DFT results

When an O atom (neighbours Zn at 1.88 Å (which has 3 O), Zn at 1.98 Å (4 O), Zn at 2.05 Å (4 O), Zn at 2.12 Å (4 O); 2.34 Å from the defect) at an O vacancy (charge +2; the missing O was bonded to 2 In and 2 Zn; nearest metals Zn at 2.2 Å, In at 2.3 Å, In at 2.4 Å, Zn at 2.5 Å and Zn at 3.4 Å) in amorphous-phase InGaZnO₄ is calculated with r2SCAN meta-GGA (remark: not checked against measurements; a learned potential made the glass; without the cell's charged background, about 0.2 eV higher per unit of positive charge; with the core hole its sign may differ), the O 1s binding energy shift without final-state effects, relative to the O average in the defect-free film is 0.47 eV and the initial-state O 1s core-level binding energy shift relative to the same atom in the defect-free structure is 0.72 eV.